DFT results

orthorhombic ZrMnFe in Imma, orthorhombic was studied in DFT-r2SCAN, where its mean Bader charge (Zr) equals 1.25 e, its mean Bader charge (Mn) equals -0.46 e and its mean Bader charge (Fe) equals -0.78 e. Zr2TiAl in Fm-3m was studied in r²SCAN + SOC, where its spin magnetisation equals 0.38 T. Within DFT-r2SCAN, Al2UO6 in C2/m is found to have a formation energy of -3.2 eV per atom. Within DFT-HSE06, NaGe3SbTe5 in R3m is found to have a calculated least direct gap of 1.22 eV, a calculated band gap with spin-orbit coupling of 0.78 eV and a calculated least direct gap with spin-orbit coupling of 0.92 eV. Within DFT-r2SCAN, orthorhombic NbIrZn in Cmcm, orthorhombic is found to have a reflectance (450 nm) of 50 %, a reflectance (550 nm) of 49 %, a reflectance (633 nm) of 52 % and a reflectance (650 nm) of 52 %. Within DFT-r2SCAN, monoclinic RbK2AlF6 in P21/c, monoclinic is found to have a quadrupole coupling size (K) of 2.06 MHz, a highest NQR line (K) of 1.13 MHz, a field gradient Vzz (Al) of 0.23 ×10²¹ V/m², a field gradient's asymmetry (Al) of 0.12, a quadrupole coupling size (Al) of 0.821 MHz and a highest NQR line (Al) of 0.246 MHz. tetragonal AgPuTe2 in P-421m, tetragonal was studied in DFT-HSE06, where its calculated least direct gap equals 1.22 eV. La2Te3 in Pnma was studied in DFT-HSE06, where its calculated band gap equals 0.6 eV. Experiment gives La2Te3 (I-43d) a band gap of 1.4 eV.